First-principles data

- Ag3SiF7 (space group Cm, No. 8), (100) biaxial strain, ε = +4.5%: hybrid DFT (HSE06) calculated lowest direct band-gap energy E_dir 3.405 eV